First-principles data

Calculations on the band of the skeletal bend at C bonded to three C and Ru (mixed with the skeletal bend at Ru bonded to five C and two O; the 4th highest in wavenumber of 4 such; one mode per cell) at the reacting site after the step O-H* + Ru(EtCp)(dmpd) → O-Ru(dmpd)* + EtCpH (dmpd = 2,4-dimethylpentadienyl) on hydroxylated α-cristobalite SiO₂(101) (single silanols, 4.9 OH/nm²) (cell covering 1.6 square nanometres) with rev-vdW-DF2 (remark: not checked against measurements; the product may have lower forms) yield an infrared intensity (per cell, field normal to the surface) of 0.0 km/mol.